Task: estimate the vdW-DF-C09 result for a (11-20)-oriented surface of AlSc4Zn3 in R-3m, No. 166 (11.7 Å film) (remark: doubtful: it includes the strain energy of another functional's geometry).
Answer: E_surf 1.77 J/m^2